Computed values

| compound | symmetry | case | method | phonon frequency below which 50% of the heat is carried [1/cm] | phonon frequency below which 90% of the heat is carried [1/cm] |
|---|---|---|---|---|---|
| cubic yttrium iron aluminum oxide Y3Fe2Al3O12 | Ia-3d | calculated at 600 K | r2SCAN+U | 59 | 171 |
| triclinic calcium silver fluoride Ca2AgF6 | P-1 | calculated at 300 K | r²SCAN | 61 | 233 |